{"compound": "KAg3Te2", "space_group": "C2/m", "method": "r²SCAN+rVV10", "density ρ [g/cm^3]": 6.32, "E_compound − E_competing phases [meV atom⁻¹]": -4, "cohesive energy (E_coh) [eV atom⁻¹]": 3.01}
{"compound": "Hf3B4", "space_group": "Immm", "method": "DFT-r2SCAN", "density ρ [g/cm^3]": 11.84, "cohesive energy (E_coh) [eV atom⁻¹]": 7.17, "density of states at the Fermi level [per eV per atom]": 0.241}
{"compound": "BiTaO4", "space_group": "P-1", "expt.": "BiTaO4 (phase not stated): density 9.149 g/cm³ (from XRD lattice parameters)", "method": "r²SCAN+rVV10", "density ρ [g/cm^3]": 9.36, "E_compound − E_competing phases [meV atom⁻¹]": 5, "cohesive energy (E_coh) [eV atom⁻¹]": 6.15}
{"compound": "ZrNiAs", "space_group": "Pnma", "method": "DFT-r2SCAN", "density ρ [g/cm^3]": 8.13, "E_compound − E_competing phases [meV atom⁻¹]": 2, "cohesive energy (E_coh) [eV atom⁻¹]": 5.36, "density of states at the Fermi level [per eV per atom]": 0.45}
{"compound": "BaCdGeTe4", "space_group": "Ama2", "method": "DFT-r2SCAN", "density ρ [g/cm^3]": 5.25, "E_compound − E_competing phases [meV atom⁻¹]": 7, "cohesive energy (E_coh) [eV atom⁻¹]": 3.11}
{"compound": "Mg8B56O", "space_group": "Pmm2", "system": "no spin", "method": "DFT-r2SCAN", "density ρ [g/cm^3]": 2.64, "cohesive energy (E_coh) [eV atom⁻¹]": 5.78}
{"compound": "Al2SiTe", "space_group": "I-42d", "method": "DFT-r2SCAN", "density ρ [g/cm^3]": 3.30, "E_compound − E_competing phases [meV atom⁻¹]": 37, "cohesive energy (E_coh) [eV atom⁻¹]": 3.73}
{"compound": "TlCuTe", "space_group": "P4/nmm", "method": "r²SCAN+rVV10", "density ρ [g/cm^3]": 8.43, "E_compound − E_competing phases [meV atom⁻¹]": 65, "cohesive energy (E_coh) [eV atom⁻¹]": 3.13, "density of states at the Fermi level [per eV per atom]": 0.07}
{"compound": "MnFePd5Cd", "space_group": "P4/mmm", "method": "DFT-r2SCAN", "density ρ [g/cm^3]": 10.35, "E_compound − E_competing phases [meV atom⁻¹]": 48, "cohesive energy (E_coh) [eV atom⁻¹]": 3.98, "density of states at the Fermi level [per eV per atom]": 0.28}
{"compound": "Cu2InAlSe2S2", "space_group": "P1", "method": "DFT-r2SCAN", "density ρ [g/cm^3]": 4.79, "E_compound − E_competing phases [meV atom⁻¹]": 43, "cohesive energy (E_coh) [eV atom⁻¹]": 3.82}
{"compound": "SrLa2Se4", "space_group": "I-42d", "method": "r²SCAN+rVV10", "density ρ [g/cm^3]": 5.96, "E_compound − E_competing phases [meV atom⁻¹]": -16, "cohesive energy (E_coh) [eV atom⁻¹]": 5.40}
{"compound": "ZnAlSbTe", "space_group": "R3m", "method": "r²SCAN+rVV10", "density ρ [g/cm^3]": 4.89, "E_compound − E_competing phases [meV atom⁻¹]": 137, "cohesive energy (E_coh) [eV atom⁻¹]": 2.93, "density of states at the Fermi level [per eV per atom]": 0.02}